Au4Pb4Bi3Sb [#215]; PET-OMAD-S (machine-learned potential); compression modulus: 65 GPa